Computed values

SnHg3Se2Te2 [Pm] / optB86b-vdW / density of states within about 0.2 eV of the Fermi level: 0.445 states/eV per atom
1T-vanadium(IV) telluride / r²SCAN+rVV10 / density of states within about 0.2 eV of the Fermi level: 0.723 states/eV per atom / mean Fermi velocity: 2.473 10⁵ m/s / spin polarisation near the Fermi level: 73.21 % / largest spin moment on one atom: 1.614 μB